Within LDA, a neutral vacant S site (Va_S) (next to 1 Nb and 2 Ta) in orthorhombic Ta2NbMoS8 (Pmm2) (24-atom cell, from the pure elements) (remark: doubtful: it includes the strain energy of another functional's geometry) is found to have a defect formation energy of 2.94 eV.

Within r²SCAN+rVV10, a neutral vacant Sr site (Va_Sr) in tetragonal SrCo2N2 (I4/mcm) (30-atom cell, from the pure elements) is found to have a defect formation energy of 4.09 eV.

Neutral Sc on the Al site (Sc_Al) in cubic ScHfAl4 (F-43m) (48-atom cell, from the pure elements) was studied in r²SCAN, where its defect formation energy equals 1.62 eV.

Neutral Zn on the Be site (Zn_Be) in rhombohedral BeCdZn2S4 (R3m) (32-atom cell, from the pure elements) was studied in r²SCAN+rVV10, where its defect formation energy equals 0.12 eV.

A neutral vacant Ba site (Va_Ba) in tetragonal BaAgGa3 (I4mm) (25-atom cell, from the pure elements) was studied in HSE (remark: doubtful: it includes the strain energy of another functional's geometry), where its defect formation energy equals 3.46 eV.

Neutral Co on the Al site (Co_Al) in tetragonal Zr2Co2Al (P4/mbm) (30-atom cell, from the pure elements) was studied in GGA-PBEsol, where its defect formation energy equals 1.38 eV.

A neutral vacant N site (Va_N) (site 4 of 4) in orthorhombic Sc2InN3 (Pmmm) (48-atom cell, from the pure elements) was studied in HSE (remark: doubtful: it includes the strain energy of another functional's geometry), where its defect formation energy equals 4.23 eV.

Within r²SCAN+rVV10, neutral Pt on the Ni site (Pt_Ni) (site 3 of 3) in orthorhombic MoPt6Ni5 (Cmmm) (36-atom cell, from the pure elements) is found to have a defect formation energy of 0.22 eV.

A neutral vacant Ir site (Va_Ir) in cubic ZrIr2Zn (Fm-3m) (32-atom cell, from the pure elements) was studied in LDA (remark: doubtful: it includes the strain energy of another functional's geometry), where its defect formation energy equals 2.04 eV.

Neutral interstitial S (S_i) in tetragonal Zr2PdS4 (I41/amd) (28-atom cell, from the pure elements) was studied in GGA-PBEsol, where its defect formation energy equals 0.61 eV.

Within r²SCAN, neutral Pd on the Sc site (Pd_Sc) (4-fold site) in trigonal Sc6PdSi2 (P31m) (27-atom cell, from the pure elements) is found to have a defect formation energy of -1.17 eV.

A neutral vacant In site (Va_In) (next to 1 As, 2 P and 1 Sb) in orthorhombic ordered InP0.75As0.125Sb0.125 (Amm2) (32-atom cell, from the pure elements) was studied in r²SCAN, where its defect formation energy equals 2.86 eV.

A neutral Se vacancy (site 7 of 7) in In4Ga4SSe7 (P1) (32-atom cell, from the pure elements) was studied in r²SCAN+D3(BJ), where its defect formation energy equals 2.43 eV.

Neutral Ir on the Fe site (Ir_Fe) in tetragonal Fe2Ir9Rh (P4/mmm) (48-atom cell, from the pure elements) was studied in MACE-MPA-0 (machine-learned potential), where its defect formation energy equals 0.09 eV.

A neutral vacant S site (Va_S) (next to 2 Pt and 1 Ta) in monoclinic TaPt2S2Se4 (Cm) (27-atom cell, from the pure elements) was studied in r²SCAN+D3(BJ), where its defect formation energy equals 2.09 eV.

A neutral vacant Pt site (Va_Pt) in tetragonal Ca2PtPd3Al4 (P-4m2) (40-atom cell, from the pure elements) was studied in HSE (remark: doubtful: it includes the strain energy of another functional's geometry), where its defect formation energy equals 2.30 eV.